{"formula": "orthorhombic intermetallic NbWAlCu", "sg": "Pmm2", "case": "on the lattice of NbWIrCu", "xc": "DFT (LDA)", "DOS within ~0.2 eV of EF [states/eV per atom]": 0.700, "average Fermi velocity [10⁵ m/s]": 3.010}
{"formula": "hexagonal intermetallic MnGa2Al6", "sg": "P-62m", "xc": "LAK", "remark": "doubtful", "DOS within ~0.2 eV of EF [states/eV per atom]": 0.293}
{"formula": "orthorhombic intermetallic Ru2PtNi", "sg": "Cmmm", "case": "+0.8% biaxial strain in the (100) plane", "xc": "HSE03", "DOS within ~0.2 eV of EF [states/eV per atom]": 0.997, "average Fermi velocity [10⁵ m/s]": 4.991, "energy difference ΔE with respect to the unstrained lattice [meV per atom]": 2.658, "⟨σ∥⟩ (tension positive) [GPa]": 3.662}
{"formula": "rock salt InTe", "case": "-3% uniaxial strain along [111]", "xc": "WC", "DOS within ~0.2 eV of EF [states/eV per atom]": 0.481, "average Fermi velocity [10⁵ m/s]": 9.648}